r²SCAN+rVV10 run on a free-standing (010) film of 10 cation layers cut from θ (C2/m) Al2O3, indexed on a 11.8 × 2.9 × 5.6 Å cell, with 3 HF taken up on each face per 64 Å² cell (remark: not checked against measurements) finished: average net cation charge from Bader analysis in cation layer 1 from the surface, mean of both surfaces = 2.50 e, average net cation charge from Bader analysis in cation layer 2 from the surface, mean of both surfaces = 2.51 e, average net cation charge from Bader analysis in cation layer 3 from the surface, mean of both surfaces = 2.50 e, average net cation charge from Bader analysis in cation layer 4 from the surface, mean of both surfaces = 2.50 e, average net cation charge from Bader analysis in cation layer 5 from the surface, mean of both surfaces = 2.50 e
r²SCAN+rVV10 run on (111)-cut slab of cubic ZrO2 (P-43m) with 5 cationic layers and vacuum on both sides, under -4.5% in-plane biaxial strain, no adsorbates, symmetry fixed (remark: not checked against measurements; keeps its phase only while its symmetry is held) finished: mean cation q_Bader (cation layer 1 from the +P face) = 2.68 e, mean cation q_Bader (cation layer 2 from the +P face) = 2.69 e, mean cation q_Bader (cation layer 3 from the +P face) = 2.69 e, mean cation q_Bader (cation layer 4 from the +P face) = 2.69 e, mean cation q_Bader (cation layer 5 from the +P face) = 2.68 e
r²SCAN+rVV10 run on nonpolar o-phase (Pbcn) Hf0.5Zr0.5O2 (100) film with 6 layers of metal ions and vacuum on both sides, indexing cell 4.9 × 5.7 × 5.2 Å, alternate-plane Hf/Zr order, substitution per face: 1 × (2 F for one O) per 30 Å² (remark: not checked against measurements) finished: average net cation charge from Bader analysis in cation layer 1 from the surface, mean of both surfaces = 2.67 e, average net cation charge from Bader analysis in cation layer 2 from the surface, mean of both surfaces = 2.68 e, average net cation charge from Bader analysis in cation layer 3 from the surface, mean of both surfaces = 2.68 e
r²SCAN+rVV10 run on isolated ZnO(110) slab of 10 cation planes built from the B1 (Fm-3m) phase, 2×2 supercell, 3 HF adsorbed on each surface per 51 Å² cell (remark: not checked against measurements) finished: average net cation charge from Bader analysis in cation layer 1 from the surface, mean of both surfaces = 1.34 e, average net cation charge from Bader analysis in cation layer 2 from the surface, mean of both surfaces = 1.34 e, average net cation charge from Bader analysis in cation layer 3 from the surface, mean of both surfaces = 1.32 e, average net cation charge from Bader analysis in cation layer 4 from the surface, mean of both surfaces = 1.32 e, average net cation charge from Bader analysis in cation layer 5 from the surface, mean of both surfaces = 1.32 e